Calculated properties

According to r2SCAN, the (101) surface of BaYGe (Pnma) has a surface energy of 0.47 J/m^2.
According to r2SCAN, K3La(O2)3(210) (P2_13, cubic) has a surface energy of 0.44 J/m^2.
According to r2SCAN+rVV10, Rb2VSe3(201) (Cmcm, orthorhombic) has a surface energy of 0.28 J/m^2.
At the r2SCAN level, the (321) surface of Sc4MgRu6As6 (Im-3m) shows a surface energy of 1.60 J/m^2.
At the r2SCAN level, Li2Zn3SnS6(103) (P-42_1m, tetragonal) shows a surface energy of 0.51 J/m^2.
According to r2SCAN+U, CuIrO2(20-23) (P6_3/mmc, hexagonal) has a surface energy of 1.29 J/m^2.
At the r2SCAN level, Pd7B4(100) (C2/c, monoclinic) shows a surface energy of 1.55 J/m^2.
At the r2SCAN level, La2MoO6(114) (I4_1/acd, tetragonal) shows a surface energy of 0.70 J/m^2.